{"formula": "SnGeSb₂", "sg": "#122", "case": "substitutional Bi impurity at the Sn site (Bi_Sn), doped with 12.5% bismuth", "xc": "LDA", "remark": "doubtful: the k-mesh, or the interpolation on it, may be too coarse", "electronic DOS in a window of about ±0.4 eV centered on the Fermi energy [states/eV per atom]": 0.473}